compound  space group  theory  remark  phonon-limited resistivity at 300 K [μΩ cm]
intermetallic PtGa  Pnma, No. 62  r²SCAN  -  9
DyCu2Si2  I4/mmm  r²SCAN  -  10
Hf₃Ti₂SnB₈ (hafnium titanium tin boride)  P3m1, No. 156  r²SCAN  -  11
BaInO (barium indium oxide)  Pmma, No. 51  PBEsol  -  38
Ti4C3O  R-3m  r²SCAN  -  38
TiBeC (titanium beryllium carbide)  P6₃/mmc, No. 194  r²SCAN  -  10
SrErS₂ (strontium erbium sulfide)  R3̄m, No. 166  r²SCAN  -  21
CaNi₂As₂ (calcium nickel arsenide)  I4/mmm, No. 139  r²SCAN  -  25
orthorhombic copper germanide  -  PBEsol  -  7
BBeMgN  P3̄m1, No. 164  PBEsol  -  45
Sr7LaO8  Fm-3m  PBEsol  -  35
CsK8Br  R3m  r²SCAN  relaxed again to a volume 9% larger than its try's  7
intermetallic Ni₃PtAl₄  P4/mmm, No. 123  r²SCAN  -  11
VReB₂ (vanadium rhenium boride)  Amm2, No. 38  r²SCAN  -  17
intermetallic Er₃MgHg₄  Im3̄m, No. 229  r²SCAN  -  32
CNTi₂  R3̄m, No. 166  r²SCAN  -  13
VMoN2  P-6m2  r²SCAN  -  15
Mg2Ni9Ge8  P-31m  r²SCAN  -  24
HoAlB4  P6/mmm  r²SCAN  -  13
intermetallic MgCoAl₄  Pmma, No. 51  PBEsol  -  15
ZrNbB₄ (zirconium niobium boride)  P6/mmm, No. 191  r²SCAN  -  7
Sc₆ZrN₇ (scandium zirconium nitride)  C2/m, No. 12  r²SCAN  -  14
As₂CsCuPt₉Si  Amm2, No. 38  r²SCAN  -  65
Zr₄BeB₇ (zirconium beryllium boride)  P6̄m2, No. 187  PBEsol  -  10